{"compound": "intermediate minimum on the potential energy surface for the gas-phase ligand exchange MoO₂I₂ + BCl₃ → MoO₂ClI + BCl₂I", "system": "singlet, with both the old and the new bonds", "method": "ωB97X-D3(BJ)", "r_Mo–I (bond cleaved in the reaction) [angstrom]": 2.71, "Mayer bond order of the Mo–I bond broken in the reaction": 0.82, "r_B–Cl (bond cleaved in the reaction) [angstrom]": 1.89, "Mayer bond order of the B–Cl bond broken in the reaction": 0.89, "distance between the Mo and Cl atoms that become bonded in the reaction [angstrom]": 2.62, "Mo–Cl Mayer BO (bond made in the reaction)": 0.48}
{"compound": "metathesis reaction MoI₄ + SiH(CH₃)₃ → MoHI₃ + SiI(CH₃)₃ in the gas phase", "method": "ωB97X-D3(BJ)", "reacting Mo-I bond length in reactant 1 [angstrom]": 2.53, "Mo–I Mayer bond order in the first reactant (reacting bond)": 1.28, "Hirshfeld charge q_Mo in reactant 1 [e]": 0.34, "length of the reacting Si–H bond in the second reactant [angstrom]": 1.49, "Mayer bond order of the second reactant's reacting silicon–hydrogen bond": 0.94, "Hirshfeld partial charge on the Si atom of the second reactant [e]": 0.36}